First-principles data

According to GGA-PBEsol, Cu$_{2}$BeGeSe$_{4}$ [I-4] has a calculated band gap of 0.3 eV.
At the evGW0@r2SCAN level, WNbNaO$_{6}$ [P-42$_{1}$m] (+1% biaxial strain in the (001) plane) shows a calculated band gap of 4.2 eV.
At the BEEF-vdW level, Al$_{8}$Cu$_{3}$NiRu$_{4}$ [Amm2] (+1% biaxial strain in the (010) plane, other dimensions held) shows a calculated band gap of 0.0 eV.
At the HSE06 level, Li6PO5I [F-43m] (+3% biaxial strain in the (001) plane) shows a calculated band gap of 6.6 eV.
According to HSE12, Ni$_{2}$Pt$_{3}$ [P-1] (no spin) has a calculated band gap of 0.0 eV.
At the evGW@r2SCAN level, C$_{8}$H$_{10}$N$_{2}$ [P2$_{1}$/c] (at 6 GPa) shows a calculated band gap of 9.3 eV.
According to r²SCAN, Ta3In2Te6 [R32] has a calculated band gap of 0.0 eV.
According to LDA, CH$_{4}$N$_{2}$S [P2$_{1}$2$_{1}$2] (at 0.5 GPa) has a calculated band gap of 2.8 eV.
At the r2SCANh level, B$_{2}$S$_{2}$O$_{9}$ [C2] (+0.5% biaxial strain in the (001) plane) shows a calculated band gap of 8.9 eV.
At the r²SCAN level, Mg3HfTi2Ag6 [Cmmm] (+2% uniaxial strain along [100]) shows a calculated band gap of 0.0 eV.
According to GGA-PBEsol, RuN$_{4}$ [P-1] has a calculated band gap of 0.0 eV.
According to WC, Cr$_{6}$ZrGe$_{6}$ [P6/mmm] has a calculated band gap of 0.0 eV.
At the B1WC level, ordered PbS$_{0.25}$Se$_{0.25}$Te$_{0.5}$ [P4/mmm] shows a calculated band gap of 0.7 eV.
At the GGA-PBEsol level, Pt$_{4}$Fe$_{2}$MoCu [P4/mmm] shows a calculated band gap of 0.0 eV.
According to LDA, ordered Mg$_{0.5}$Cd$_{0.5}$S$_{0.5}$Se$_{0.5}$ [R3m] (+1.5% uniaxial strain along [0001]) has a calculated band gap of 1.1 eV.
According to HSE06, ordered In$_{0.75}$Ga$_{0.25}$P$_{0.5}$As$_{0.5}$ [Cmm2] has a calculated band gap of 1.0 eV.